When Bi₂Sb₄As₃Se₃ (P1̄, No. 2) is calculated with GGA-PBEsol, the DOS within ~0.4 eV of E_F is 0.456 states/eV per atom and the maximum zone-centre phonon frequency ω_max of the modelled cell is 155.7 cm^-1.
When MgMn₃AuSn (R3m, No. 160) is calculated with GGA-PBEsol (remark: not the ground state; doubtful), the DOS within ~0.4 eV of E_F is 1.151 states/eV per atom and the maximum zone-centre phonon frequency ω_max of the modelled cell is 266.8 cm^-1.
We ran BEEF-vdW on Ti₂Nb₂SeS (Imma, No. 74) (applied [010]–[001] shear of +1.12%) and found that its DOS within ~0.4 eV of E_F is 0.668 states/eV per atom, its strain energy E_s is 0.150 meV/atom and its shearing stress is 0.215 GPa.
When Sr₂Ru₄Ge₂AsP (Amm2, No. 38) is calculated with r2SCAN+SOC, the DOS within ~0.4 eV of E_F is 0.444 states/eV per atom and the excess enthalpy over a mechanical mixture of I4mm SrRu₂GeP and I4mm SrRu₂GeAs is -1.387 meV/atom.